| Compound | Space group | Case | Theory | Remark | Result |
|---|---|---|---|---|---|
| a-InZnO (In:Zn = 1:2) | - | O atom (bonded to 2 In and 2 Zn; 3.16 Å from the defect) at an O vacancy with one H 2.4 Å away (charge -1; as H on metal; the missing O was bonded to 2 In and 2 Zn; the metals nearest to the vacant site are In at 1.8 Å, Zn at 2.2 Å, In at 2.4 Å, Zn at 2.4 Å and Zn at 3.5 Å) | r2SCAN | not checked against measurements; a learned potential made the glass; it may ionize in a larger cell; metals trap two of the electrons, and in HSE06 such forms are almost never as stable as charge +1; without the cell's charged background, about 0.2 eV higher per unit of positive charge; with the core hole its sign may differ | initial-state O 1s binding-energy shift (relative to its element's mean in the defect-free film) 0.43 eV; initial-state O 1s binding-energy shift (relative to the same atom without the defect) 0.17 eV |
| monoclinic ZrO2 | P21/c | Ge on Zr's site, neutral, 1e20 defects/cm³, axes a < b < c | r²SCAN + T-matrix and Boltzmann transport | this method missed its lab check; the host's anharmonic force constants fit less well than usual | lattice thermal conductivity at 300 K (along a) 9.41 W/(m K); lattice thermal conductivity at 300 K (along b) 10.6 W/(m K); lattice thermal conductivity at 300 K (perpendicular to a and b) 8.34 W/(m K) |
| a-InZnO (In:Zn = 5:1) | - | In atom (bonded to 6 O; 2.72 Å from the defect) at interstitial H (charge -1; as a hydroxyl; nearest metals Zn at 2.5 Å, Zn at 2.6 Å, In at 2.7 Å, In at 2.7 Å and In at 2.8 Å) | r2SCAN | such values missed their lab check, which had only other elements; a learned potential made the glass; it may ionize in a larger cell; metals trap two of the electrons, and in HSE06 such forms are almost never as stable as charge +1 | quadrupole coupling C_Q of ¹¹⁵In 144 MHz; field-gradient asymmetry η 0.69 |
| a-GaZnO (Ga:Zn = 2:1) | - | Ga atom (neighbours O at 1.84, 1.91, 1.91, 1.96 and 2.06 Å; nearest metal Zn at 2.82 Å; 4.31 Å from the defect) at an O vacancy holding one H (charge 0; as H on metal; the missing O was bonded to 2 Ga and 1 Zn; nearest metals Ga at 1.7 Å, Ga at 1.9 Å, Zn at 2.0 Å, Zn at 3.1 Å and Ga at 3.3 Å) | LAK on r²SCAN geometries | a learned potential made the glass; it may ionize in a larger cell; this form is never the stable one in HSE06 | net s spin on the atom (in its PAW sphere) 0.005 electrons; net p spin on the atom (in its PAW sphere) 0.003 electrons; net d spin on the atom (in its PAW sphere) 0.001 electrons |
| SiH3N(CH3)2* → N(CH3)2* + SiH3* on tetragonal WSi2(112) (Si-terminated) with 14.5 F/nm² preadsorbed | - | surface cell area 1.24 nm² | r²SCAN+rVV10//rev-vdW-DF2 | the same calculation in rev-vdW-DF2 missed its lab check on clean surfaces' barriers; the surface itself rearranges; the layer rearranges into a higher form than its reference, and a lower one may exist; the layer has a lower arrangement that the search missed; the barrier may be too high, as the path starts above the reactants' lowest state; may include a further rebuilding of the surface | activation barrier from the adsorbed reactant 2.66 eV |
| amorphous Si3N4 slab bearing 4.3 NH2 and 4.3 NH per square nanometer of surface | - | etch step (*N)3Si(NH2) + HCl(g) → (*N)3SiCl + NH3(g) (HCl replacing NH2), scission of the 1.72 Å bond at the Si with starting Si-N bonds of 1.72, 1.75, 1.77 and 1.77 Å, in-plane cell area 1.16 nm² | r²SCAN+rVV10 | a proton is already shared or passed in the adsorbed state; one patch of a glass that a learned potential made; one site of one small amorphous model; the surface is metastable, as it has a lower form | zero-point correction to the adsorption energy before reaction 0.18 eV |
| antipolar o-ZrO2 (Pbca) with 6.25% Ga cation substitution compensated by 1.56% vacancies on the O sublattice | - | on a (111) polar-phase template at 0% epitaxial strain, in its own energetically favored orientation, one Zr30Ga2O63 quasirandom configuration | HSE06 on r²SCAN+rVV10 geometries | not checked against measurements | energy relative to the polar Pca21 film 11.0 meV per formula unit |
| Si-site Ru at the commensurate tetragonal MoSi2(110)/TiN(111) heterointerface, Ti-terminated on the TiN side | - | Γ = 1/0.71 atoms/nm², 4:9 interface supercell, twisted by 0.1°, TiN lattice strained 0.9% and 0.6% | r2SCAN | not checked against measurements; an idealized interface, with no sites tried inside the TiN; may not be fully relaxed; the conductor would break within itself first | free-surface segregation energy from a substitutional site in bulk MoSi2 (negative if bound) (solute on the TiN fracture surface) -2.20 eV |